DFT results

formula  space group  system  method  calculated band gap [eV]
Ca₂CoTeO₆(010) slab  P2₁/c  11.2 Å slab  HSE06  2.5
RbK₄F₅(010) slab  C2/m  7.6 Å slab  LDA  4.6